Calculated properties

| compound | symmetry | case | method | remark | result |
|---|---|---|---|---|---|
| ordered BeTe0.5S0.5 | I-42d | nitrogen substituting for sulfur (NS), growth conditions giving the lowest defect formation energy | r2SCAN with HSE06 band edges | further charges may be stable | defect formation energy at the valence band maximum (q = 0) 2.06 eV; defect formation energy at the valence band maximum (q = -1) 2.53 eV |
| SrCu2Si | R-3m | (10-14) surface, ending in Cu over SrSi | r2SCAN meta-GGA | - | outward displacement of the outermost Cu atoms relative to the slab centre -0.20 angstrom |
| Cu2ZnSiTe2S2 | C2 | (110) surface, ending in half a plane of Zn over Te and, on the other side, ending in half a plane of Zn over S | r2SCAN meta-GGA | - | γ_avg 0.44 J/m²; half the trace of the mean surface stress tensor (tensile positive) 0.1 N/m |
| ordered MnSb0.75As0.25 | P-6m2 | - | r2SCAN meta-GGA | - | nearest-neighbour Mn–As distance 2.70 angstrom; nearest-neighbour Mn–Sb distance 2.76 angstrom |
| Ca2Mg5Si8O22F2 | C2/m | - | r2SCAN meta-GGA | - | calculated minimum vertical gap between the valence and conduction bands 5.98 eV |
| ZrSeS2 | P21/m | (102) surface, ending in half a plane of S over Se, half a plane of S and Zr | r2SCAN+rVV10 | - | outward displacement of the outermost S atoms relative to the slab centre 0.02 angstrom |
| SrMgF4 | Cmcm | (001) surface, ending in half a plane of F over SrMgF, from the bulk band edges | HSE06 hybrid DFT | - | VBM depth below vacuum 9.57 eV |
| Ag2CdSiTeSe3 | Cm | selenium monovacancy (VSe), 2a site (0.85, 0, 0.7), most favorable growth conditions for the defect | r2SCAN+rVV10 with HSE06 band edges | - | defect formation energy at the valence band maximum (q = +2) 1.37 eV; defect formation energy at the valence band maximum (q = +1) 1.91 eV; defect formation energy at the valence band maximum (q = 0) 1.30 eV; defect formation energy at the valence band maximum (q = -1) 2.32 eV; defect formation energy at the valence band maximum (q = -2) 3.74 eV; defect formation energy at the valence band maximum (q = -3) 5.46 eV |